Calculated properties

amorphous InGaZnO4 cooled from the melt at 270 K/ps, O atom (bonded to 1 In, 1 Ga and 2 Zn; 3.64 Å from the defect) at an O vacancy holding two H (charge +2; as one H on metal and a hydroxyl; the missing O was bonded to 1 In, 1 Ga and 2 Zn; nearest metals Ga at 1.8 Å, Zn at 2.1 Å, In at 2.3 Å, Zn at 2.5 Å and Zn at 3.3 Å) | r²SCAN (remark: such values missed their lab check; a learned potential made the glass) | ¹⁷O quadrupole coupling constant (C_Q) 3.90 MHz | EFG tensor asymmetry 0.49
amorphous In-Ga-Zn oxide (In:Ga:Zn = 4:2:3), O atom (of a hydroxyl; neighbours Zn at 2.12 Å (which has 5 O), In at 2.24 Å (6 O), In at 2.31 Å (6 O); H at 0.996 Å; 1.0 Å from the defect) at interstitial H (charge -1; as a hydroxyl; nearest metals In at 2.3 Å, In at 2.5 Å, Zn at 2.5 Å, In at 2.6 Å and In at 2.8 Å) | HSE06 on r²SCAN geometries (remark: such values missed their lab check; a learned potential made the glass; metals trap two of the electrons, and in HSE06 such forms are almost never as stable as charge +1) | ¹⁷O quadrupole coupling constant (C_Q) -4.16 MHz | EFG tensor asymmetry 0.74
non-crystalline Ga2O3, O atom (neighbours Ga at 1.85 Å (which has 4 O), Ga at 1.89 Å (4 O), Ga at 2.05 Å (5 O); 3.57 Å from the defect) at an O vacancy (charge 0; the missing O was bonded to 2 Ga; nearest metals Ga at 1.3 Å, Ga at 1.6 Å, Ga at 3.0 Å, Ga at 3.5 Å and Ga at 3.7 Å) | r²SCAN (remark: such values missed their lab check; a learned potential made the glass; includes a lasting rearrangement of the glass) | ¹⁷O quadrupole coupling constant (C_Q) 5.47 MHz | EFG tensor asymmetry 0.65
amorphous InZnO_x (In/Zn = 5/1), O atom (bonded to 4 In at 2.05 to 2.21 Å), no defects, quench #1 | LAK on r²SCAN geometries (remark: such values missed their lab check; a learned potential made the glass) | ¹⁷O quadrupole coupling constant (C_Q) -1.39 MHz
amorphous mixed oxide of indium, gallium and zinc in the atomic proportions 2:2:1, O atom (bonded to 1 In and 2 Ga; 3.84 Å from the defect) at interstitial H (charge -1; as H on metal; nearest metals In at 1.8 Å, In at 2.0 Å, Ga at 2.8 Å, In at 3.1 Å and Zn at 3.2 Å) | HSE06 on r²SCAN geometries (remark: such values missed their lab check; a learned potential made the glass; usually not the lowest form at this charge) | ¹⁷O quadrupole coupling constant (C_Q) 5.19 MHz
amorphous In-Ga-Zn oxide (In:Ga:Zn = 1:3:2), O atom (bonded to 1 In, 1 Ga and 2 Zn; 2.97 Å from the defect) at interstitial H (charge -1; as H on metal; nearest metals In at 1.8 Å, Zn at 2.0 Å, In at 2.8 Å, Ga at 2.9 Å and Zn at 3.2 Å) | LAK on r²SCAN geometries (remark: such values missed their lab check; a learned potential made the glass; usually not the lowest form at this charge) | ¹⁷O quadrupole coupling constant (C_Q) 2.90 MHz
amorphous mixed oxide of indium, gallium and zinc in the atomic proportions 2:1:1, O atom (bonded to 2 In and 2 Ga; to 2 In and 1 Ga without the defect; 3.00 Å from the defect) at an O vacancy holding one H (charge -1; as H on metal; the missing O was bonded to 2 Ga and 1 Zn; nearest metals Ga at 1.7 Å, Ga at 1.9 Å, Zn at 2.4 Å, Ga at 2.6 Å and Ga at 3.7 Å) | LAK on r²SCAN geometries (remark: such values missed their lab check; a learned potential made the glass; the structure isn't a minimum in HSE06; metals trap two of the electrons, and in HSE06 such forms are almost never as stable as charge +1) | ¹⁷O quadrupole coupling constant (C_Q) 4.45 MHz
amorphous In-Ga-Zn oxide (In:Ga:Zn = 10:1:1), O atom (bonded to 2 In and 1 Ga at 1.88 to 2.08 Å), defect-free, quenched sample 2 | r²SCAN (remark: such values missed their lab check; a learned potential made the glass) | ¹⁷O quadrupole coupling constant (C_Q) 2.30 MHz | EFG tensor asymmetry 0.26
amorphous InGaO_x (In/Ga = 1/1), O atom (bonded to 3 In; to 4 In without the defect; 3.74 Å from the defect) at interstitial H (charge +1; as a hydroxyl; nearest metals In at 2.7 Å, In at 2.7 Å, In at 2.9 Å, Ga at 2.9 Å and In at 3.0 Å) | LAK on r²SCAN geometries (remark: such values missed their lab check; a learned potential made the glass) | ¹⁷O quadrupole coupling constant (C_Q) 2.19 MHz
amorphous GaZnO_x (Ga/Zn = 1/5), O atom (bonded to 1 Ga and 3 Zn; 2.81 Å from the defect) at an O vacancy holding one H (charge +1; as H on metal; the missing O was bonded to 1 Ga and 3 Zn; nearest metals Zn at 1.5 Å, Zn at 2.1 Å, Zn at 2.1 Å, Ga at 2.4 Å and Zn at 3.4 Å) | HSE06 on r²SCAN geometries (remark: such values missed their lab check; a learned potential made the glass) | ¹⁷O quadrupole coupling constant (C_Q) -3.70 MHz
amorphous InZnO_x (In/Zn = 1/3), O atom (bonded to 2 In and 2 Zn at 1.99 to 2.19 Å), no defects, quench #4 | r²SCAN with semicore states (remark: such values missed their lab check; a learned potential made the glass) | ¹⁷O quadrupole coupling constant (C_Q) 1.55 MHz
amorphous InZnO_x (In/Zn = 1/5), O atom (bonded to 2 In and 2 Zn at 1.97 to 2.25 Å), no defects, quench #2 | HSE06 on r²SCAN geometries (remark: such values missed their lab check; a learned potential made the glass) | ¹⁷O quadrupole coupling constant (C_Q) 1.65 MHz
amorphous In-Ga-Zn oxide (In:Ga:Zn = 3:1:2), O atom (bonded to 1 In and 2 Zn at 1.91 to 2.07 Å), defect-free, quenched sample 5 | r²SCAN with semicore states (remark: such values missed their lab check; a learned potential made the glass) | ¹⁷O quadrupole coupling constant (C_Q) 4.28 MHz
amorphous GaZnO_x (Ga/Zn = 5/1), O atom (bonded to 3 Ga; 3.68 Å from the defect) at an O vacancy holding one H (charge +1; as H on metal; the missing O was bonded to 2 Ga and 2 Zn; nearest metals Ga at 1.9 Å, Zn at 2.0 Å, Zn at 2.3 Å, Ga at 2.4 Å and Ga at 3.2 Å) | r²SCAN (remark: such values missed their lab check; a learned potential made the glass) | ¹⁷O quadrupole coupling constant (C_Q) 5.95 MHz | EFG tensor asymmetry 0.80
amorphous mixed oxide of indium, gallium and zinc in the atomic proportions 2:1:2, O atom (bonded to 2 Ga and 1 Zn; to 1 In and 2 Ga without the defect; 2.82 Å from the defect) at an O vacancy (charge 0; the missing O was bonded to 1 In and 2 Ga; nearest metals Ga at 1.2 Å, In at 1.9 Å, Ga at 2.1 Å, Ga at 3.3 Å and Zn at 3.4 Å) | HSE06 on r²SCAN geometries (remark: such values missed their lab check; a learned potential made the glass; it may ionize in a larger cell) | ¹⁷O quadrupole coupling constant (C_Q) 3.24 MHz
amorphous mixed oxide of indium, gallium and zinc in the atomic proportions 5:1:6, O atom (bonded to 3 Zn; 2.78 Å from the defect) at an O vacancy (charge 0; the missing O was bonded to 2 In and 2 Zn; nearest metals In at 1.6 Å, Zn at 1.8 Å, Zn at 2.1 Å, In at 2.3 Å and Ga at 3.7 Å) | LAK on r²SCAN geometries (remark: such values missed their lab check; a learned potential made the glass; the sign means little, as η is near 1) | ¹⁷O quadrupole coupling constant (C_Q) -2.73 MHz
amorphous mixed oxide of indium, gallium and zinc in the atomic proportions 2:1:3, O atom (bonded to 1 In, 1 Ga and 1 Zn; 3.79 Å from the defect) at interstitial H (charge -1; as H on metal; nearest metals Ga at 1.7 Å, Zn at 2.0 Å, Zn at 2.4 Å, Zn at 2.8 Å and Zn at 3.2 Å) | r²SCAN (remark: such values missed their lab check; a learned potential made the glass; usually not the lowest form at this charge; the sign means little, as η is near 1) | ¹⁷O quadrupole coupling constant (C_Q) -3.55 MHz | EFG tensor asymmetry 0.97
amorphous In-Ga-Zn oxide (In:Ga:Zn = 1:1:4), O atom (bonded to 1 In and 3 Zn; 2.70 Å from the defect) at an O vacancy holding one H (charge -1; as H on metal; the missing O was bonded to 1 Ga and 3 Zn; nearest metals Ga at 1.7 Å, Zn at 2.0 Å, Zn at 2.5 Å, Zn at 2.6 Å and Zn at 3.3 Å) | LAK on r²SCAN geometries (remark: such values missed their lab check; a learned potential made the glass; it may ionize in a larger cell; metals trap two of the electrons, and in HSE06 such forms are almost never as stable as charge +1; includes a lasting rearrangement of the glass) | ¹⁷O quadrupole coupling constant (C_Q) 4.08 MHz